* Cl-covered Ru(0001) (1.0 Cl atoms per nm² on the terrace), etch step *RuCl + *Cl → RuCl2(g) (the Ru is an adatom, and takes Cl from the terrace), 1.01 nm^2 surface supercell: r2SCAN+rVV10 Ru-Cl separation at the saddle point (bond formed in the reaction) 2.98 Å, length of the shortest of 3 scissile Ru-Cl bonds in the transition-state geometry 2.42 Å, Ru–Cl separation at the saddle point (longest of 3 bonds broken in the reaction) 3.03 Å, lower bound on the magnitude of the transition-state imaginary frequency 95 1/cm